DFT results

According to HSE06 hybrid DFT, a (001)-oriented surface of FeN₂Sr (space group P2₁/c, no. 14) (12.3 Å film) (remark: doubtful: it includes the strain energy of another functional's geometry) has a γ_surf of 0.81 J m⁻².
According to PBEsol+D3(BJ), a (11-20)-oriented surface of ordered Cd₀.₅Hg₀.₅S₀.₅Se₀.₅ (space group P3m1, no. 156) (8.5 Å film) (remark: doubtful: it includes the strain energy of another functional's geometry) has a γ_surf of 0.45 J m⁻².
According to r2SCAN meta-GGA, a (100)-oriented surface of Au₂Pd₆Zr (space group C2/m, no. 12) (16.8 Å film) has a γ_surf of 1.61 J m⁻².
According to SCAN+rVV10, the (100) surface of Al5P4Sb (space group I-4) (4.4 Å film) (remark: doubtful: it includes the strain energy of another functional's geometry) has a γ_surf of 1.29 J m⁻².